Computed values

| Crystal | Space group | Case | Theory | Remark | Surface energy [J/m²] |
|---|---|---|---|---|---|
| In6PSb5(100) surface | C2 | 6.8 Å film | MS-PBEl | doubtful: it includes the strain energy of another functional's geometry | 0.4 |
| Sc2Se2Te(100) surface | Immm | 3.9 Å film | PET-OMAD-S (machine-learned potential) | - | 0.7 |